Calculated properties

crystal  case  method  mean atomic volume [Å^3/atom]
CuAu-type InGaP2  +3% equibiaxial strain in (001)  LAK  24.4